Calculated properties

[CCSD(T)//ωB97X-D3(BJ)] protonolysis channel of the gas-phase WCl6 + CH3C(O)OH reaction leading to W(CH3C(O)O)Cl5 + HCl (remark: the same calculation in ωB97M-V missed its lab check on transition metals' reaction enthalpies): ΔH_r(T = 298 K) = -6.9 kJ/mol
[r2SCAN-D4//ωB97X-D3(BJ)] the gas-phase protolysis In(CH3O)2F + CH3OH → In(CH3O)3 + HF: ΔH_r(T = 298 K) = 39.2 kJ/mol
[r2SCAN-D4//ωB97X-D3(BJ)] gas-phase oxidative addition RhCp + PH3 → RhH(PH2)Cp (remark: the same calculation in ωB97M-V missed its lab check on transition metals' reaction enthalpies): ΔH_r(T = 298 K) = -234.3 kJ/mol
[ωB97M-V//ωB97X-D3(BJ)] vapor-phase conversion of GeH(CH3)3 and Al(CH3)3 into Ge(CH3)4 and AlH(CH3)2 by exchange of ligands (remark: not checked against measurements): ΔH_r(T = 298 K) = 10.6 kJ/mol, Δ_rG(100 °C, 1 bar) = 13.5 kJ/mol, Δ_rG(200 °C, 1 bar) = 14.0 kJ/mol, Δ_rG(300 °C, 1 bar) = 14.3 kJ/mol, Δ_rG(400 °C, 1 bar) = 14.6 kJ/mol